First-principles data

formula; symmetry; functional; result
V2Se3; C2/c; r²SCAN; nearest neighbours (V–Se) 2.43 Å
CaFeAl3; No. 221; r²SCAN; "unscreened plasma energy of free electrons 2.02 eV; lowest plasmon 13.88 eV; sunlight absorbed by an opaque piece 58 %; daylight through a 10 nm film 24 %; mean interband ε2 from 800 to 2500 nm 7.3"
Cs2NaAu2; C2/c; HSE06; calculated band gap 0.0 eV
Mo5SiP2; Immm; r²SCAN; volume 15 Å³/atom
MgZr4; No. 87; r²SCAN; "colour CIELAB (L*) 81; colour CIELAB (a*) 1; colour CIELAB (b*) 4; colour CIELAB (C*) 4"
SrHfWO6; No. 163; r²SCAN shifted to the HSE06 gap; "refractive index at long wavelengths 1.98; electronic permittivity 3.92; refractive index at 589 nm 2.03; birefringence at long wavelengths 0.100; birefringence at 589 nm 0.109; Abbe number 30"
KLiPb2Br6; R3; r²SCAN+rVV10 shifted to the HSE06 gap; "refractive index at long wavelengths 2.03; electronic permittivity 4.14; refractive index at 589 nm 2.13; birefringence at long wavelengths 0.017; birefringence at 589 nm 0.018; Abbe number 14"
Mg3Ag2Zn9; Immm; r²SCAN; "mean Bader basin volume (Mg) 7.3 Å³; mean Bader basin volume (Ag) 21.7 Å³; mean Bader basin volume (Zn) 18.9 Å³"